Computed values

When C5H3N3 (space group P212121, No. 19) is calculated with r²SCAN+rVV10, the electron DOS mass mde is 11 mₑ, the effective density of states in the conduction band at 300 K is 8.9e+20 cm^-3, the CB1–CB2 separation is 0.00 eV, the valence-band hole effective mass is 16 mₑ, the m*_DOS,h is 9.9 mₑ and the valence band effective density of states Nv at 300 K is 7.8e+20 cm^-3.
We ran DFT-HSE06 on CdLaCsSe3 (space group Cmcm, No. 63) and found that its computed Eg (direct) is 3.04 eV, its computed energy gap including spin-orbit interaction is 2.91 eV and its computed smallest same-k valence-to-conduction gap with SOC is 2.91 eV.
We ran DFT-HSE06 on 1T-HfS2 (space group P-3m1, No. 164) and found that its computed band gap Eg is 1.85 eV. Experimentally, it has a band gap of 1.9 eV.
When Y3GaC (space group Pm-3m) is calculated with DFT-r2SCAN, the interband imaginary permittivity ε″ at 0.5 eV is 24, the interband imaginary permittivity ε″ at 0.75 eV is 18, the interband imaginary permittivity ε″ at 1 eV is 15, the interband imaginary permittivity ε″ at 1.25 eV is 14, the interband imaginary permittivity ε″ at 1.5 eV is 16 and the interband imaginary permittivity ε″ at 2 eV is 16.
When AlWSi (space group I4mm, No. 107) is calculated with DFT-r2SCAN, the ε1 at 633 nm is 6.9 and the ε2 at 633 nm is 10.
When Ga2AgLa (space group Cmcm, No. 63) is calculated with DFT-r2SCAN, the computed band gap Eg is 0.00 eV.
When Li2YScTe4 (space group P2/m) is calculated with r²SCAN with spin–orbit coupling, the VB split-off energy is 0.93 eV, the SOC-induced valence-band spin splitting is 0.00 meV, the linear spin-splitting coefficient for holes is 0.00 eV Å, the conduction-electron spin splitting is 0.00 meV and the spin-splitting strength α in the conduction band is 0.00 eV Å.
When IrRuZnBa3O9 (space group P-3m1, No. 164) is calculated with DFT-r2SCAN, the shear modulus is 49.4 GPa, the elastic modulus (E) is 130 GPa, the Poisson's coefficient ν is 0.32, the density is 7.37 g/cm³, the B is 119 GPa and the elastic anisotropy index Aᵁ is 0.32.